{"formula": "the gas-phase dissociative electron attachment e⁻ + BF2I → BF2 + I⁻", "xc": "CCSD(T)//ωB97X-D3(BJ)", "remark": "not checked against measurements", "thermochemical onset at 0 K [eV]": 0.54}
{"formula": "the gas-phase dissociative electron attachment e⁻ + (SiCl3)2O → SiCl3OSiCl2⁻ + Cl", "case": "parent molecule: hexachlorodisiloxane", "xc": "PBE0-D3(BJ)//ωB97X-D3(BJ)", "remark": "not checked against measurements", "thermochemical onset at 0 K [eV]": 1.78}
{"formula": "the gas-phase dissociative electron attachment e⁻ + InCl2(NMe2) → InCl2 + NMe2⁻", "xc": "B2GP-PLYP-D3(BJ)//ωB97X-D3(BJ)", "remark": "not checked against measurements", "thermochemical onset at 0 K [eV]": 1.94}
{"formula": "reaction BCl2(O2CH)(g) + e⁻ → BCl(O2CH)⁺(g) + Cl(g) + 2e⁻", "xc": "B2GP-PLYP-D3(BJ)//ωB97X-D3(BJ)", "remark": "not checked against measurements", "thermochemical onset at 0 K [eV]": 11.92}
{"formula": "reaction SiFCl2Br(g) + e⁻ → SiFCl2⁺(g) + Br(g) + 2e⁻", "xc": "ωB97M-V//ωB97X-D3(BJ)", "remark": "not checked against measurements", "thermochemical onset at 0 K [eV]": 12.08}
{"formula": "gas-phase dissociative ionization e⁻ + InMe3(OH2) → InMe3 + H2O⁺ + 2 e⁻", "xc": "PBE0-D3(BJ)//ωB97X-D3(BJ)", "remark": "not checked against measurements", "thermochemical onset at 0 K [eV]": 12.76}
{"formula": "gas-phase dissociative electron attachment e⁻ + Mo(iPr)F5 → MoF5⁻ + iPr", "xc": "ωB97M-V//ωB97X-D3(BJ)", "remark": "not checked against measurements", "thermochemical onset at 0 K [eV]": -2.37}
{"formula": "gas-phase ion-pair formation e⁻ + Ni(OH)(acac) → Ni(OH)⁺ + acac⁻ + e⁻", "case": "acac: acetylacetonato", "xc": "r2SCAN-D4//ωB97X-D3(BJ)", "remark": "not checked against measurements", "thermochemical onset at 0 K [eV]": 10.00}